Calculated properties

With r2SCAN+rVV10 shifted to the HSE06 gap, we obtain for Sr9As4S15 (space group No. 160) an optical absorption edge at 1 μm⁻¹ (direct transitions only) of 2.98 eV, a calculated absorption edge offset above Eg of 0.20 eV, an optical absorption edge at 10 μm⁻¹ (direct transitions only) of 3.29 eV, a 589 nm absorption coefficient due to k-conserving transitions of 0.00 per μm and a limiting efficiency of a 0.5-micrometre-thick solar cell based on the direct absorption spectrum of 4.5 %. With r2SCAN shifted to the HSE06 gap, we obtain for RbBrF2 (space group No. 194) an optical absorption edge at 1 μm⁻¹ (direct transitions only) of 6.91 eV, a calculated absorption edge offset above Eg of 2.31 eV, an optical absorption edge at 10 μm⁻¹ (direct transitions only) of 7.01 eV, a 589 nm absorption coefficient due to k-conserving transitions of 0.00 per μm and a limiting efficiency of a 0.5-micrometre-thick solar cell based on the direct absorption spectrum of 0.0 %. With r2SCAN+U+rVV10 shifted to the HSE06 gap, we obtain for Mn(AsF6)2 (manganese(II) hexafluoroarsenate) (space group No. 2) an optical absorption edge at 1 μm⁻¹ (direct transitions only) of 5.93 eV, a calculated absorption edge offset above Eg of 0.50 eV, an optical absorption edge at 10 μm⁻¹ (direct transitions only) of 6.32 eV, a 589 nm absorption coefficient due to k-conserving transitions of 0.00 per μm and a limiting efficiency of a 0.5-micrometre-thick solar cell based on the direct absorption spectrum of 0.0 %. Calculations on Li2GaBO4 (space group No. 82) with r2SCAN shifted to the HSE06 gap yield an optical absorption edge at 1 μm⁻¹ (direct transitions only) of 6.78 eV, a calculated absorption edge offset above Eg of 0.20 eV, an optical absorption edge at 10 μm⁻¹ (direct transitions only) of 7.14 eV, a 589 nm absorption coefficient due to k-conserving transitions of 0.00 per μm and a limiting efficiency of a 0.5-micrometre-thick solar cell based on the direct absorption spectrum of 0.0 %. With r2SCAN shifted to the HSE06 gap, we obtain for BiBO3 (bismuth orthoborate) (space group No. 14) an optical absorption edge at 1 μm⁻¹ (direct transitions only) of 4.74 eV, a calculated absorption edge offset above Eg of 0.31 eV, an optical absorption edge at 10 μm⁻¹ (direct transitions only) of 5.03 eV, a 589 nm absorption coefficient due to k-conserving transitions of 0.00 per μm and a limiting efficiency of a 0.5-micrometre-thick solar cell based on the direct absorption spectrum of 0.0 %. Calculations on Na2CoF4 (space group No. 55) with r2SCAN+U shifted to the HSE06 gap yield an optical absorption edge at 1 μm⁻¹ (direct transitions only) of 6.45 eV, a calculated absorption edge offset above Eg of 1.37 eV, an optical absorption edge at 10 μm⁻¹ (direct transitions only) of 7.93 eV, a 589 nm absorption coefficient due to k-conserving transitions of 0.00 per μm and a limiting efficiency of a 0.5-micrometre-thick solar cell based on the direct absorption spectrum of 0.0 %. With r2SCAN shifted to the HSE06 gap, we obtain for Ca4TbO(BO3)3 (TbCOB) (space group No. 8) (remark: 4f levels left out) an optical absorption edge at 1 μm⁻¹ (direct transitions only) of 6.92 eV, a calculated absorption edge offset above Eg of 0.71 eV, an optical absorption edge at 10 μm⁻¹ (direct transitions only) of 7.56 eV, a 589 nm absorption coefficient due to k-conserving transitions of 0.00 per μm and a limiting efficiency of a 0.5-micrometre-thick solar cell based on the direct absorption spectrum of 0.0 %. Calculations on PbBrCl (lead bromide chloride) (space group No. 166) with r2SCAN+rVV10 shifted to the HSE06 gap yield an optical absorption edge at 1 μm⁻¹ (direct transitions only) of 3.90 eV, a calculated absorption edge offset above Eg of 0.41 eV, an optical absorption edge at 10 μm⁻¹ (direct transitions only) of 4.60 eV, a 589 nm absorption coefficient due to k-conserving transitions of 0.00 per μm and a limiting efficiency of a 0.5-micrometre-thick solar cell based on the direct absorption spectrum of 0.3 %. With r2SCAN shifted to the HSE06 gap, we obtain for Zr2ON2 (space group No. 1) an optical absorption edge at 1 μm⁻¹ (direct transitions only) of 3.38 eV, a calculated absorption edge offset above Eg of 0.60 eV, an optical absorption edge at 10 μm⁻¹ (direct transitions only) of 3.84 eV, a 589 nm absorption coefficient due to k-conserving transitions of 0.00 per μm and a limiting efficiency of a 0.5-micrometre-thick solar cell based on the direct absorption spectrum of 2.5 %. Calculations on CaHgCdF6 (space group No. 102) with r2SCAN shifted to the HSE06 gap yield an optical absorption edge at 1 μm⁻¹ (direct transitions only) of 5.22 eV, a calculated absorption edge offset above Eg of 0.75 eV, an optical absorption edge at 10 μm⁻¹ (direct transitions only) of 6.06 eV, a 589 nm absorption coefficient due to k-conserving transitions of 0.00 per μm and a limiting efficiency of a 0.5-micrometre-thick solar cell based on the direct absorption spectrum of 0.0 %. Calculations on C9H11ClCu2O10 (space group Cmcm) with r2SCAN+rVV10 shifted to the HSE06 gap yield an optical absorption edge at 1 μm⁻¹ (direct transitions only) of 4.03 eV, a calculated absorption edge offset above Eg of 0.03 eV, an optical absorption edge at 10 μm⁻¹ (direct transitions only) of 5.91 eV, a 589 nm absorption coefficient due to k-conserving transitions of 0.00 per μm and a limiting efficiency of a 0.5-micrometre-thick solar cell based on the direct absorption spectrum of 0.0 %. With r2SCAN+rVV10 shifted to the HSE06 gap, we obtain for KInP2S7 (space group C2) an optical absorption edge at 1 μm⁻¹ (direct transitions only) of 3.35 eV, a calculated absorption edge offset above Eg of 0.18 eV, an optical absorption edge at 10 μm⁻¹ (direct transitions only) of 3.70 eV, a 589 nm absorption coefficient due to k-conserving transitions of 0.00 per μm and a limiting efficiency of a 0.5-micrometre-thick solar cell based on the direct absorption spectrum of 2.1 %.